{"formula": "orthorhombic yttrium bismuth telluride (Y6Bi5Te7)", "sg": "Pccm, orthorhombic", "xc": "r2SCAN+rVV10", "bulk modulus B [GPa]": 64}